| compound | symmetry | functional | R at λ = 450 nm [%] | R at λ = 550 nm [%] | R at λ = 633 nm [%] | R at λ = 650 nm [%] |
|---|---|---|---|---|---|---|
| rhodium copper germanide (RhCuGe) | P4/nmm | r2SCAN | 55 | 61 | 58 | 58 |